* WMo2Ru2 (Fmm2): SOGGA11 N(E) within ~0.4 eV of EF 0.898 states/eV per atom
* tetragonal AlRb2H5 (P4/mmm, No. 123): SCAN mh* (harmonic average over directions) 0.992 m_0
* Co3CuAl2 (P4mm): OFR2 N(E) within ~0.2 eV of EF 0.624 states/eV per atom, spin polarization ratio near the Fermi energy -34.25 %, largest local magnetic moment (spin contribution) 1.469 μB
* triclinic AlTlZnSe3Te (P1, No. 1): r2SCAN meta-GGA volume 28 Å3/atom